Calculated properties

With r²SCAN, we obtain for an extra He atom in amorphous Ta4N5 (in one cell, at the highest saddle of the easiest endless path, with nearby atoms N 1.95, N 1.96, Ta 2.15, N 2.19, N 2.23, Ta 2.28, Ta 2.63, Ta 2.71 Å away) (remark: a learned potential made the glass; no mode is imaginary here, as the unstable one also moves the host) a vibrational frequency of He in the fixed host (lowest of three modes) of 186 cm⁻¹, a vibrational frequency of He in the fixed host (middle of three modes) of 555 cm⁻¹ and a vibrational frequency of He in the fixed host (highest of three modes) of 974 cm⁻¹.